compound & case & method & remark & result \\
\hline
a-SiO2 & one Cl2 molecule, at one cell's bottleneck, in a ring of 9 Si and 9 O atoms, centred 2.13 Å from the nearest atom of the undisturbed glass, closest contact Cl to O 2.70 Å & transition-state theory on r2SCAN+rVV10 & not checked against measurements; a learned potential made the glass; may hold only below about 10^2 Pa; uncertain by an order of magnitude or more; a real film may be far more permeable & log₁₀ gas permeability in mol·m/(m²·s·Pa), that cell, dilute limit, 25 °C -40.4 \\
FSG (SiOF) with 7 at.% F (modeled as Si36F8O68) & one HCl molecule, at one cell's bottleneck, in a ring of 8 Si and 8 O atoms, centred 2.35 Å from the nearest atom of the undisturbed glass, closest contact H to O 1.61 Å & transition-state theory on r2SCAN+rVV10 & not checked against measurements; the glass is a bond-switching model; uncertain by an order of magnitude or more; a real film may be far more permeable & log₁₀ gas permeability in mol·m/(m²·s·Pa), that cell, dilute limit, 200 °C -20.4; log₁₀ gas permeability in mol·m/(m²·s·Pa), that cell, dilute limit, 400 °C -18.9; log₁₀ gas permeability in mol·m/(m²·s·Pa), that cell, dilute limit, 900 °C -17.2 \\